Calculated properties

| Formula | Symmetry | experimental value | Method | Result |
|---|---|---|---|---|
| Cd2HgSe3 | P21 | - | DFT (r2SCAN) | lattice constant a 4.354 Å; unit-cell parameter b 7.106 Å; lattice parameter c 11.49 Å |
| TaC (tantalum(IV) carbide) | P-62m, #189 | TaC (fcc, Fm-3m): density = 14.5 g/cm³ | DFT (r2SCAN) | lattice constant a 5.304 Å; lattice parameter c 2.997 Å; crystallographic density Dx 13.16 g cm⁻³; average distance from each atom to its closest neighbor 2.164 Å; C–neighbour distance averaged over the 5 closest atoms 2.190 Å |